Task: estimate the HSE06+SOC result for BiGeTe3 (P-31m).
Answer: intrinsic carrier density at 300 K 1.4e+17 cm⁻³, intrinsic carrier density at 600 K 1.7e+18 cm⁻³ and intrinsic carrier density at 900 K 6.7e+18 cm⁻³

Task: estimate the HSE06+SOC result for orthorhombic Ca3AlAs3 (Pnma, orthorhombic).
Answer: intrinsic carrier density at 600 K 1.6e+14 cm⁻³ and intrinsic carrier density at 900 K 2.1e+16 cm⁻³

Q: What does r2SCAN+SOC give for monoclinic SnSe5 (C2/m, monoclinic) (remark: The undoped crystal's own electrons and holes change the coefficient by 10 μV/K or more up to 10¹⁸ per cm³ at 600 K and up to 10¹⁹ at 900 K, and the second set's often at heavier doping and lower temperature too. Those values, of which some even have their sign reversed, hang on the gap, and on giving electrons and holes the same relaxation time. r2SCAN usually makes a gap too narrow. HSE06 gives these bands a gap of 0.76 eV)?
A: The intrinsic carrier density at 300 K is 1.1e+15 cm⁻³, the intrinsic carrier density at 600 K is 5e+17 cm⁻³ and the intrinsic carrier density at 900 K is 5.7e+18 cm⁻³.

Q: What does HSE06+SOC give for Ag3TaTe4 (P-43m)?
A: The intrinsic carrier density at 900 K is 3.8e+15 cm⁻³.

Q: What does r2SCAN+SOC give for monoclinic cesium tetrachloroaurate (CsAuCl4) (C2/c, monoclinic)?
A: The intrinsic carrier density at 900 K is 5.7e+15 cm⁻³.

Q: What does r2SCAN+SOC give for orthorhombic Ba4P2O (Cmce, orthorhombic) (remark: The undoped crystal's own electrons and holes change the coefficient by 10 μV/K or more up to 10¹⁸ per cm³ at 900 K, and the second set's often at heavier doping and lower temperature too. Those values hang on the gap, and on giving electrons and holes the same relaxation time. r2SCAN usually makes a gap too narrow. HSE06 gives these bands a gap of 1.58 eV)?
A: The intrinsic carrier density at 900 K is 7.8e+16 cm⁻³.

Task: estimate the r2SCAN+SOC result for hexagonal ordered Ga0.5Al0.5Te (P-6m2, hexagonal) (remark: The undoped crystal's own electrons and holes change the coefficient by 10 μV/K or more up to 10¹⁸ per cm³ at 900 K, and the second set's often at heavier doping and lower temperature too. Those values hang on the gap, and on giving electrons and holes the same relaxation time. r2SCAN usually makes a gap too narrow. HSE06 gives these bands a gap of 1.10 eV).
Answer: intrinsic carrier density at 600 K 2.6e+16 cm⁻³ and intrinsic carrier density at 900 K 5.8e+17 cm⁻³

Q: What does HSE06+SOC give for tetragonal Rh2WO6 (P4_2/mnm, tetragonal)?
A: The intrinsic carrier density at 900 K is 1.8e+17 cm⁻³.

Q: What does HSE06+SOC give for tetragonal tantalum dioxide (TaO2) (I4_1/a, tetragonal)?
A: The intrinsic carrier density at 900 K is 2.6e+17 cm⁻³.

Q: What does r2SCAN+SOC give for Ba2Bi2O7 (Imma) (remark: The undoped crystal's own electrons and holes change the coefficient by 10 μV/K or more up to 10¹⁸ per cm³ at 600 K and up to 10²⁰ at 900 K, and the second set's often at heavier doping and lower temperature too. Those values, of which some even have their sign reversed, hang on the gap, and on giving electrons and holes the same relaxation time. r2SCAN usually makes a gap too narrow. HSE06 gives these bands a gap of 1.47 eV)?
A: The intrinsic carrier density at 600 K is 2.3e+17 cm⁻³ and the intrinsic carrier density at 900 K is 3.3e+18 cm⁻³.

Q: What does HSE06+SOC give for tetragonal CuHg2AlS4 (I-4, tetragonal)?
A: The intrinsic carrier density at 900 K is 1.4e+16 cm⁻³.

Q: What does r2SCAN+SOC give for rhombohedral ordered BaTe0.5Se0.5 (R-3m, rhombohedral)?
A: The intrinsic carrier density at 900 K is 1.3e+15 cm⁻³.

Task: estimate the r2SCAN+SOC result for Ag2In2SeS3 (C2) (remark: The undoped crystal's own electrons and holes change the coefficient by 10 μV/K or more up to 10¹⁹ per cm³ at 900 K, and the second set's often at heavier doping and lower temperature too. Those values hang on the gap, and on giving electrons and holes the same relaxation time. r2SCAN usually makes a gap too narrow. HSE06 gives these bands a gap of 1.36 eV).
Answer: intrinsic carrier density at 600 K 1.5e+16 cm⁻³ and intrinsic carrier density at 900 K 3.7e+17 cm⁻³

Task: estimate the r2SCAN+SOC result for orthorhombic ScAsS3 (Pnma, orthorhombic) (remark: The undoped crystal's own electrons and holes change the coefficient by 10 μV/K or more up to 10¹⁸ per cm³ at 900 K, and the second set's often at heavier doping and lower temperature too. Those values hang on the gap, and on giving electrons and holes the same relaxation time. r2SCAN usually makes a gap too narrow. HSE06 gives these bands a gap of 1.58 eV).
Answer: intrinsic carrier density at 600 K 8.2e+15 cm⁻³ and intrinsic carrier density at 900 K 4.3e+17 cm⁻³

Q: What does r2SCAN+SOC give for tetragonal Zr2TiPd4Sb4 (I-42m, tetragonal) (remark: The undoped crystal's own electrons and holes change the coefficient by 10 μV/K or more up to 10¹⁸ per cm³ at 600 K and up to 10¹⁹ at 900 K, and the second set's often at heavier doping and lower temperature too. Those values hang on the gap, and on giving electrons and holes the same relaxation time. HSE06 gives these bands a gap of 0.79 eV)?
A: The intrinsic carrier density at 300 K is 1.5e+14 cm⁻³, the intrinsic carrier density at 600 K is 2.9e+17 cm⁻³ and the intrinsic carrier density at 900 K is 5.4e+18 cm⁻³.

Q: What does HSE06+SOC give for Sr3Al2Ge2 (Immm)?
A: The intrinsic carrier density at 300 K is 2.1e+21 cm⁻³, the intrinsic carrier density at 600 K is 2.1e+21 cm⁻³ and the intrinsic carrier density at 900 K is 2.1e+21 cm⁻³.